- niobium monophosphide(1 1 0) (I4_1md), 4.7 Å thick film: GGA-PBE electron work function 4.54 eV
- RuCuAl4 (P4/nmm), (100) surface, 6.2 Å film: GGA-PBE specific surface energy 1.32 J m-2
- Pt3SSe5, sheet: HSE calculated largest energy gap near the Fermi level 2.099 eV, calculated gap between the highest occupied and lowest unoccupied levels 2.099 eV
- MgZnTe2 (P-4m2): GGA-PBE calculated density 4.479 g cm⁻³, average nearest-neighbor distance 2.724 Å, mean separation ⟨d⟩ between zinc and its 4 closest neighbors 2.698 Å, mean separation ⟨d⟩ between magnesium and its 4 closest neighbors 2.801 Å
- GaBNSb (Pmn21): GGA-PBEsol electronic density of states near the Fermi level (within about 0.4 eV) 0.112 states/eV per atom
- Co3Fe(1 1 1) (Pm-3m), 6.0 Å thick film: PET-OMat-S (machine-learned potential) specific surface energy 2.17 J m-2
- BAlN2 (Pmn21), (100) surface, 9.9 Å film: PBE0@PBE calculated min. direct gap 4.782 eV
- HfPtSi2(1 0 0) (Pmn2_1), 4.1 Å thick film: AM05 specific surface energy 1.51 J m-2
- HfZr3C4 (Pm-3m), neutral zirconium vacancy, supercell size: 32 atoms, reference: pure elements: GGA-PBEsol energy of formation 9.39 eV
- CsKH2F4 (I422), neutral cesium vacancy, +1.6% biaxial (001) strain, 32-atom supercell, elemental reference states: GGA-PBEsol energy of formation 6.34 eV
- ScInAlGaO6 (R3): MACE-MPA-0 (machine-learned potential) B_0 183 GPa
- W2Mo2Se5Te3 (P3m1), substitutional phosphorus impurity at the selenium site (site 4 of 5), site fraction 1/15: rev-vdW-DF2 calculated largest energy gap near the Fermi level 0.422 eV, calculated gap between the highest occupied and lowest unoccupied levels 0.000 eV
- TiTaMo2Si8 (C222), neutral molybdenum vacancy, 24-atom simulation cell: r²SCAN average outward breathing displacement of the defect's nearest neighbours -0.039 Å, maximum change in position of a host atom 0.186 Å
- YInGa2Al2N6 (P1): rev-vdW-DF2 calculated E_g 1.76 eV
- MgZnCd2O4 (Amm2): r²SCAN calculated E_g 0.96 eV
- SnSi3O8 (C2): PBE0@PBE calculated largest energy gap near the Fermi level 6.072 eV, calculated gap between the highest occupied and lowest unoccupied levels 6.072 eV
- Pt2Se3S, sheet: GGA-PBEsol (remark: doubtful: the cell and its end members may not have kept one structure) alloy formation energy referenced to the corresponding PtS2 and PtSe2 sheets 6.463 meV per atom
- Sn4Se5S3 (Cm): PBE+D3(BJ) a-axis lattice constant 13.07 Å, cell length b 7.553 Å, c 5.944 Å, calculated density 5.466 g cm⁻³, average nearest-neighbor distance 2.649 Å, angle β between the conventional lattice vectors a and c 90.23 deg
- CsCl-type LaHg(1 1 0) (Pm-3m), 5.5 Å thick film: GGA-PBE electron work function 3.00 eV
- WMo5 (P4/mmm), neutral molybdenum vacancy (site 2 of 3), 24-atom simulation cell: GGA-PBEsol average outward breathing displacement of the defect's nearest neighbours -0.022 Å, maximum change in position of a host atom 0.036 Å
- Be3CdS2Te2 (R3m), neutral cadmium-on-tellurium antisite defect (site 1 of 2), supercell size: 32 atoms, reference: pure elements: r²SCAN+D3(BJ) (remark: doubtful: it includes the strain energy of another functional's geometry) energy of formation 4.51 eV
- Cs2SnF6 (P-3m1): r²SCAN calculated E_g 6.23 eV
- YSc4Al2N7 (Cm): GGA-PBE (remark: doubtful: it includes the strain energy of another functional's geometry) formation energy -1.58 eV/atom
- Zn2Hg2S3Se (Pmm2), neutral selenium vacancy, supercell size: 32 atoms, reference: pure elements: DFT-LDA (remark: doubtful: it includes the strain energy of another functional's geometry) energy of formation 2.32 eV
- Pb3GeSn2(11-20) (P3m1), 9.5 Å thick film: WC (remark: doubtful) electronic density of states near the Fermi level (within about 0.2 eV) 0.299 states/eV per atom
- Ta2NbN3 (P-62m), substitutional tungsten impurity at the niobium site, site fraction 1/6: MACE-MPA-0 (machine-learned potential) substitutional energy 1.81 eV
- Si2CGe(11-20) (P3m1), 5.2 Å thick film: PET-OMAD-S (machine-learned potential) specific surface energy 0.78 J m-2
- Si6C5Ge (P1), neutral silicon vacancy (site 2 of 6), supercell size: 36 atoms, reference: pure elements: PET-OMat-S (machine-learned potential) energy of formation 5.13 eV
- Ge3Si3N8 (C2), neutral nitrogen vacancy (site 4 of 4), 28-atom simulation cell: GGA-PBE average outward breathing displacement of the defect's nearest neighbours -0.044 Å, maximum change in position of a host atom 0.134 Å
- ZrTaC2 (P4/mmm): WC G_Hill 211.0 GPa, polycrystalline Young's modulus (Hill) 510.3 GPa, Poisson's ratio ν_H in the Hill approximation 0.209, polycrystalline longitudinal sound velocity 7.423 km s⁻¹, transverse wave speed c_T in a polycrystalline solid 4.502 km s⁻¹, θ_D from the mean sound velocity 650.4 K
- wurtzite magnesium monoxide(10-10), 5.7 Å thick film: HSE06@PBE calculated min. direct gap 4.650 eV; vs expt.: bulk MgO (Fm-3m): band gap 7.8 eV (direct)
- strontium sulphite(0 1 0) (P2_1/m), 13.1 Å thick film: HSE06@PBE calculated E_g 5.43 eV